HSE gives the (001) BiSe₂ surface (C2/m) (top layer Se, then Bi, from the bulk band edges) an E_vac − E_VBM of 5.10 eV.

HSE predicts that the (100) BaPdF₅ surface (C2/c) (top layer F, then F and BaPdF, from the bulk band edges) has an E_vac − E_VBM of 9.05 eV.